## CrMn3Mg2S8 (space group C2/m)
r²SCAN results
Bader partial charge averaged over Mg sites: 1.67 e
Bader partial charge averaged over Mn sites: 1.37 e
Bader partial charge averaged over Cr sites: 1.45 e
Bader partial charge averaged over S sites: -1.11 e

## KHIBr (space group Pm)
r²SCAN+rVV10 results
Bader partial charge averaged over K sites: 0.85 e
Bader partial charge averaged over H sites: 0.22 e
Bader partial charge averaged over I sites: -0.68 e
Bader partial charge averaged over Br sites: -0.38 e

## Al3Nb4Ti2C3 (space group C2/c)
r²SCAN results
Bader partial charge averaged over Ti sites: 1.43 e
Bader partial charge averaged over Nb sites: 1.07 e
Bader partial charge averaged over Al sites: -0.48 e
Bader partial charge averaged over C sites: -1.90 e

## Ga2Pt9Ni (space group P4/mmm)
r²SCAN results
Bader partial charge averaged over Ni sites: 0.59 e
Bader partial charge averaged over Pt sites: -0.29 e
Bader partial charge averaged over Ga sites: 1.00 e

## Co3O2F4 (space group P-1)
r²SCAN+U results
Bader partial charge averaged over Co sites: 1.71 e
Bader partial charge averaged over O sites: -1.06 e
Bader partial charge averaged over F sites: -0.76 e

## MgIn2Te4 (magnesium indium telluride) (space group I-4)
r²SCAN+rVV10 results
Bader partial charge averaged over Mg sites: 1.59 e
Bader partial charge averaged over In sites: 0.82 e
Bader partial charge averaged over Te sites: -0.81 e

## NpCd2I8 (space group C2/m)
r²SCAN+rVV10 results
Bader partial charge averaged over Cd sites: 0.80 e
Bader partial charge averaged over Np sites: 1.90 e
Bader partial charge averaged over I sites: -0.44 e

## CoSiF6 (space group R-3)
r²SCAN+U results
Bader partial charge averaged over Co sites: 1.62 e
Bader partial charge averaged over Si sites: 3.42 e
Bader partial charge averaged over F sites: -0.84 e

## Bi4ZnBa4 (space group P4_2/nmc)
r²SCAN+rVV10 results
Bader partial charge averaged over Ba sites: 1.27 e
Bader partial charge averaged over Zn sites: 0.03 e
Bader partial charge averaged over Bi sites: -1.28 e

## Y4GeSeS2 (space group P2/m)
r²SCAN results
Bader partial charge averaged over Y sites: 1.75 e
Bader partial charge averaged over Ge sites: -2.14 e
Bader partial charge averaged over Se sites: -1.56 e
Bader partial charge averaged over S sites: -1.65 e

## Na2CeInSe4 (space group P2/m)
r²SCAN+rVV10 results
Bader partial charge averaged over Na sites: 0.86 e
Bader partial charge averaged over Ce sites: 1.81 e
Bader partial charge averaged over In sites: 1.24 e
Bader partial charge averaged over Se sites: -1.19 e

## Y6Si2Bi (space group Immm)
r²SCAN results
Bader partial charge averaged over Y sites: 1.03 e
Bader partial charge averaged over Si sites: -2.04 e
Bader partial charge averaged over Bi sites: -2.12 e